First-principles data

| Formula | Method | Remark | Nearest-neighbor Co distance at the lowest-energy site [angstrom] | h_ad at the global-minimum site (zero at the clean surface's outermost atom) [angstrom] | Bader charge at the most stable site [e] | Size of the adatom's Hirshfeld spin moment at its lowest-energy binding site [μB] |
|---|---|---|---|---|---|---|
| isolated Cu_ad on Co(0001) with a 1/4 ML I adlayer | RPBE | the added element's arrangement is assumed | 2.54 | -0.21 | 0.25 | 0.01 |